Q: What does optB88-vdW on rev-vdW-DF2 geometries give for an ordered monolayer of the phosphonic acid C8H19O3P (R-PO(OH)2 → RPO3H* + ½ H2, R = octyl) on bare Re(0001) (remark: this kind of calculation missed its lab check)?
A: The grafting density giving the lowest per-molecule energy (of 3.81, 4.36 and 5.08) is 5.08 molecules/nm².

Q: What does optB88-vdW on rev-vdW-DF2 geometries give for an ordered monolayer of the phosphonic acid C12H24F3O3P (R-PO(OH)2 → RPO3H* + H*, R = 12,12,12-trifluorododecyl, H* on a surface anion) on bare GaN(10-10) (remark: this kind of calculation missed its lab check; at one density or more, protons moved, so the layer isn't quite the equation's product)?
A: The grafting density giving the lowest per-molecule energy (of 2.43, 3.04 and 4.06) is 3.04 molecules/nm².

Task: estimate the r2SCAN+rVV10 on rev-vdW-DF2 geometries result for an ordered monolayer of the carboxylic acid C13H10O2 (R-COOH → RCOO* + ½ H2, R = biphenyl-4-yl) on bare Ni(111) substrate (remark: this kind of calculation missed its lab check).
Answer: grafting density giving the lowest per-molecule energy (of 3.21, 3.85 and 4.81) 4.81 molecules/nm²